Computed values

crystal  functional  remark  minimum energy thermochemically required for the reaction at 0 K [eV]
the gas-phase ion-pair formation e⁻ + SnMe3Cl → SnMe3⁺ + Cl⁻ + e⁻  ωB97M-V//ωB97X-D3(BJ)  not checked against measurements  7.00